Computed values

formula	symmetry	method	CIELAB lightness L*	color coordinate a*	b* coordinate in CIELAB colour space	CIE 1976 a,b chroma
Ca2Ag4Zn3Al	P-4m2, no. 115	r²SCAN	93	-1	5	5
Cu3Ni4NbO12	Im-3, no. 204	r2SCAN+U	51	6	-14	15
Sc2InB2	Cmmm, no. 65	r²SCAN	71	4	-2	5
ScPd6Cu	Fm-3m, no. 225	r²SCAN	80	-2	-5	6
CuInPoSe	I2_12_12_1, no. 24	r2SCAN+rVV10	63	2	2	3
BaPd5As2	Immm	r²SCAN	72	-1	1	2
Sr2Pd2Si	Fdd2, no. 43	r²SCAN	77	0.00	9	9
Y3Se2S	P-3m1	r²SCAN	83	1	40	40
Hf3PdPt2Zn2Al	Amm2	r²SCAN	80	-3	2	3
Sr2MgNiSn6	P-3m1, no. 164	r²SCAN	81	2	-1	3
Sc5Ti	Cmmm, no. 65	r²SCAN	73	-2	0.00	2
Sc2RhPt	Fm-3m	r²SCAN	72	15	24	28
YPd15Sn4	P4/mmm	r²SCAN	84	-1	5	5
HfPTe	Immm	r²SCAN	68	1	-1	2
CaYAg6	C2/m, no. 12	r²SCAN	81	2	2	3
Sr2AlSn2	Ibam, no. 72	r²SCAN	69	0.00	-10	10
Pd2SnSb	Pbcm, no. 57	r²SCAN	85	-2	9	9
NbVW14	Cmmm	r²SCAN	79	1	3	3
Ca2Pt4ZnSn3	P-4m2, no. 115	r²SCAN	80	1	12	12
VRh6Ga	P4/mmm	r²SCAN	89	0.00	1	1
HfPtSi2	Cmcm, no. 63	r²SCAN	79	2	7	7
TiPd6Cu2	C2/m, no. 12	r²SCAN	84	2	2	3
Pd6AuBi	Fm-3m, no. 225	r²SCAN	81	3	2	3
AgSnSe2	P4/mmm, no. 123	r²SCAN	69	1	-12	12